First-principles data

crystal, symmetry, system, method, calculated band-gap energy [eV], expt.
Sn3CuO4, "P4mm, no. 99", -0.5% isotropic strain within the (001) plane, LDA, 0.00, -
InAlN2, P3m1, +2.4% shear strain between [1-100] and [0001], PBE, 0.30, "Al0.5In0.5N (alloy, wurtzite, P63mc): optical gap = 2.56 eV (film, sputtered on sapphire, degenerate n-type 10^20-10^21 cm-3, Burstein-Moss shifted)"
AlGaIn2O6, "P-6m2, no. 187", +3% strain applied along the [0001] axis, HSE06@PBE, 3.09, -
PbSiC2, "P-6m2, no. 187", -, LDA, 0.00, -